compound	symmetry	method	result
buckhornite (Pb₂BiAuTe₂S₃)	-	r2SCAN+rVV10	field gradient Vzz (Au) 29.5 ×10²¹ V/m²; field gradient's asymmetry (Au) 0.37; quadrupole coupling size (Au) 390 MHz; highest NQR line (Au) 200 MHz
tetragonal intermetallic Y₄PtAg₃	P4/mmm	r²SCAN	field gradient Vzz (Pt) -3.61 ×10²¹ V/m²; field gradient's asymmetry (Pt) 0.00
orthorhombic intermetallic Fe₂Pt	Pnma	r²SCAN	field gradient Vzz (Pt) 1.37 ×10²¹ V/m²; field gradient's asymmetry (Pt) 0.39
monoclinic intermetallic NiCuAu	C2/m	r²SCAN	field gradient Vzz (Au) 8.74 ×10²¹ V/m²; field gradient's asymmetry (Au) 0.12; quadrupole coupling size (Au) 116 MHz; highest NQR line (Au) 58.0 MHz
ScFeOs	Imma	r²SCAN	field gradient Vzz (Os) -18.3 ×10²¹ V/m²; field gradient's asymmetry (Os) 0.32; quadrupole coupling size (Os) 380 MHz; highest NQR line (Os) 193 MHz
monoclinic intermetallic BaIrSn	P2₁/c	r²SCAN	field gradient Vzz (Ir) 30.0 ×10²¹ V/m²; field gradient's asymmetry (Ir) 0.47
tetragonal Cs₅AuPoO₂	P4/mmm	r2SCAN+rVV10	field gradient Vzz (Au) -61.4 ×10²¹ V/m²; field gradient's asymmetry (Au) 0.00; quadrupole coupling size (Au) 813 MHz; highest NQR line (Au) 406 MHz
Ba2IrCu	Amm2	r²SCAN	field gradient Vzz (Ir) -23.3 ×10²¹ V/m²; field gradient's asymmetry (Ir) 0.60; quadrupole coupling size (Ir) 459 MHz; highest NQR line (Ir) 243 MHz
tetragonal barium silver phosphide (Ba₄AgP)	P4/mmm	r²SCAN	field gradient Vzz (P) -0.45 ×10²¹ V/m²; field gradient's asymmetry (P) 0.00
orthorhombic intermetallic SrIr₂Ga₃	Cmcm	r²SCAN	field gradient Vzz (Ir) -21.6 ×10²¹ V/m²; field gradient's asymmetry (Ir) 0.13
hexagonal lanthanum platinum silicide (LaPtSi)	P6̄m2	r²SCAN	field gradient Vzz (Pt) 33.0 ×10²¹ V/m²; field gradient's asymmetry (Pt) 0.00
La3CoBi	Pm-3m	r2SCAN+rVV10	field gradient Vzz (La) 7.56 ×10²¹ V/m²; quadrupole coupling size (La) 37.7 MHz; highest NQR line (La) 8.07 MHz
monoclinic sodium mercury tin telluride (Na₂HgSnTe₄)	C2	r2SCAN+rVV10	field gradient Vzz (Hg) 8.99 ×10²¹ V/m²; field gradient's asymmetry (Hg) 0.07; quadrupole coupling size (Hg) 84.1 MHz; highest NQR line (Hg) 42.1 MHz
tetragonal intermetallic LaAuZnAl₂	I4̄m2	r²SCAN	field gradient Vzz (Au) -11.3 ×10²¹ V/m²; field gradient's asymmetry (Au) 0.00
monoclinic lanthanum gallium oxide (La₃GaO)	C2/m	r2SCAN+rVV10	field gradient Vzz (Ga) 4.88 ×10²¹ V/m²; field gradient's asymmetry (Ga) 0.45; quadrupole coupling size (Ga) 20.2 MHz; highest NQR line (Ga) 10.4 MHz; field gradient Vzz (O) 0.63 ×10²¹ V/m²; field gradient's asymmetry (O) 0.53
tetragonal titanium iridium zinc germanide (TiIr₄Zn₂Ge)	P4/mmm	r²SCAN	field gradient Vzz (Ir) 2.49 ×10²¹ V/m²; field gradient's asymmetry (Ir) 0.16; quadrupole coupling size (Ir) 49.0 MHz; highest NQR line (Ir) 24.6 MHz